MS2 predicts that NbTiP2 [P-3m1] (on the lattice of TiWP2) has a DOS near E_F (about ±0.2 eV) of 0.620 states/eV per atom and a ⟨v_F⟩ of 3.485 10⁵ m/s.

rVV10 predicts that ordered ZrSSe0.5Te0.5 [P3m1] has a DOS near E_F (about ±0.2 eV) of 0.276 states/eV per atom.

GGA-PBEsol gives Ir2Zr2La [I4/mmm] (at 2 GPa) a DOS near E_F (about ±0.2 eV) of 0.711 states/eV per atom.

DFT-LDA predicts that Zn2YGe [P4/mmm] (+2.4% biaxial strain in the (001) plane) has a DOS near E_F (about ±0.2 eV) of 0.282 states/eV per atom, a ⟨v_F⟩ of 8.916 10⁵ m/s, a ΔE vs. the undeformed cell of 13.95 meV/atom and a mean in-plane stress (negative in compression) of 5.020 GPa.

GGA-PBEsol predicts that ordered ScGa0.5Al0.5 [Pmma] has a DOS near E_F (about ±0.2 eV) of 0.432 states/eV per atom, a Hill shear modulus of 40.50 GPa, an E_Hill of 104.3 GPa, a Hill-averaged Poisson ratio of 0.288, a longitudinal wave velocity of the polycrystalline aggregate of 5.686 km s⁻¹ and an isotropic aggregate V_S of 3.104 km s⁻¹.

Experiment gives unstrained PdMn (CuAuI type, P4/mmm) an ordered moment of 4.4 μB (for Mn, 298 K, neutron diffraction). HSE predicts that CsCl-type PdMn (+2.4% biaxial strain in the (001) plane, other dimensions held) (remark: not the ground state) has a DOS near E_F (about ±0.2 eV) of 0.314 states/eV per atom, a spin polarisation in the vicinity of the Fermi level of -10.60 %, a maximum atom-resolved spin moment of 4.522 Bohr magnetons and a mean in-plane stress (negative in compression) of 4.583 GPa.

revTPSS predicts that Ru3Ti2Hf [P4/mmm] has a DOS near E_F (about ±0.2 eV) of 0.240 states/eV per atom.

r²SCAN gives Ba2Au3Ge [Pmm2] a DOS near E_F (about ±0.2 eV) of 0.511 states/eV per atom, a Hill shear modulus of 18.55 GPa, an E_Hill of 49.66 GPa, a Hill-averaged Poisson ratio of 0.339, a longitudinal wave velocity of the polycrystalline aggregate of 2.875 km s⁻¹ and an isotropic aggregate V_S of 1.419 km s⁻¹.

DFT-LDA gives Zr2TaTe6 [P-3m1] a DOS near E_F (about ±0.2 eV) of 0.491 states/eV per atom.

HSE predicts that BiMoBaO6 [P312] has a DOS near E_F (about ±0.2 eV) of 0.219 states/eV per atom.

vdW-DF-cx gives ZnAuIrZr [I-4m2] a DOS near E_F (about ±0.2 eV) of 0.361 states/eV per atom and a ⟨v_F⟩ of 2.766 10⁵ m/s.

r²SCAN predicts that Ta2Sn [I4/mmm] has a DOS near E_F (about ±0.2 eV) of 0.384 states/eV per atom, a ⟨v_F⟩ of 5.512 10⁵ m/s, an unscreened plasma energy averaged over polarisation directions of 4.342 eV, a free-carrier plasma energy in the ab plane of 4.133 eV, a Drude plasma energy ħω_p along the c axis of 4.732 eV and a mean ρ_0 × λ over crystal directions of 16.94 10⁻¹⁶ Ω m².

r2SCAN-L predicts that ZnRh2Hf [Pmmm] (on the lattice of TaRh2Zn) has a DOS near E_F (about ±0.2 eV) of 0.306 states/eV per atom and a ⟨v_F⟩ of 5.816 10⁵ m/s.

r²SCAN gives Al2NiPt [Cm] a DOS near E_F (about ±0.2 eV) of 0.210 states/eV per atom, a ⟨v_F⟩ of 6.916 10⁵ m/s, an unscreened plasma energy averaged over polarisation directions of 4.782 eV and a mean ρ_0 × λ over crystal directions of 17.20 10⁻¹⁶ Ω m².

r²SCAN predicts that LiZn9 [P4/mmm] has a DOS near E_F (about ±0.2 eV) of 0.286 states/eV per atom.

vdW-DF-cx predicts that Ta2Mo [C2/m] has a DOS near E_F (about ±0.2 eV) of 0.929 states/eV per atom and a ⟨v_F⟩ of 4.944 10⁵ m/s.

OFR2 predicts that TiPdTe4 [P-3m1] (on the lattice of PtPdTe4) (remark: doubtful: the average over energy may be far from the value at the Fermi level itself, and can even change the other way) has a DOS near E_F (about ±0.2 eV) of 0.525 states/eV per atom.

HSE predicts that HfTa3C4 [Pm-3m] has a DOS near E_F (about ±0.2 eV) of 0.264 states/eV per atom.

r²SCAN predicts that ordered Hf0.5Zr0.5TaGe [I4mm] (-0.5% uniaxial strain along [110]) has a DOS near E_F (about ±0.2 eV) of 0.400 states/eV per atom, a ΔE vs. the undeformed cell of 0.449 meV/atom and a uniaxial tensile stress (negative in compression) of -1.680 GPa.

r2SCAN-L predicts that ordered W0.75Mo0.25 [Cmmm] (on the lattice of W3Cr) has a DOS near E_F (about ±0.2 eV) of 0.465 states/eV per atom and a ⟨v_F⟩ of 7.820 10⁵ m/s.

WC gives Ti3O4 [I4/mmm] a DOS near E_F (about ±0.2 eV) of 0.320 states/eV per atom.

BLYP gives CrTa5 [C2/m] a DOS near E_F (about ±0.2 eV) of 1.254 states/eV per atom.

r²SCAN predicts that ZnRuBa2O6 [Fm-3m] (remark: not the ground state) has a DOS near E_F (about ±0.2 eV) of 0.503 states/eV per atom, a spin polarisation in the vicinity of the Fermi level of 100 % and a maximum atom-resolved spin moment of 1.189 Bohr magnetons.

r2SCAN+rVV10 gives InAg2Cu [I4/mmm] a DOS near E_F (about ±0.2 eV) of 0.287 states/eV per atom and a ⟨v_F⟩ of 12.32 10⁵ m/s.